Calculated properties

Q: What does DFT (r2SCAN) give for orthorhombic TaNbBe4 (Immm, no. 71)?
A: The total magnetic moment per atom is 0.00 μB/atom.